Calculated properties

r2SCAN ΔSCF on HSE06 geometries run on Al2O3/Al0.25Ga0.75N(0001) stack, Al atom (bonded to 3 O at 1.79 to 2.00 Å and 1 N at 1.89 Å; 2.2 Å from the defect's centre; 1.1 Å into the amorphous Al2O3 from the interface at the N face (000-1) of Al0.25Ga0.75N) at an O vacancy (charge +2; 1.7 Å into the amorphous Al2O3 from the interface at the N face (000-1) of Al0.25Ga0.75N) in a stack (remark: atoms' shifts narrowly missed their lab check; one small model of the interface; the glass has partly ordered; includes a wider rearrangement of the stack; the frozen core made Al's shifts 12% off in test molecules) finished: Al 2p CLS vs. the same atom with the defect absent = 1.55 eV
r2SCAN ΔSCF on HSE06 geometries run on o-phase Hf0.5Zr0.5O2(100) on an amorphous Al2O3 layer, Al atom (bonded to 5 O at 1.80 to 1.90 Å; 2.3 Å from the defect's centre; 0.8 Å into the amorphous Al2O3 from the interface) at an O vacancy (charge 0; at the interface) in a stack (remark: atoms' shifts narrowly missed their lab check; one small model of the interface; the alloy is an ordered stand-in; the frozen core made Al's shifts 12% off in test molecules) finished: ΔBE(Al 2p) vs. the interior mean of defect-free amorphous Al2O3 = -0.66 eV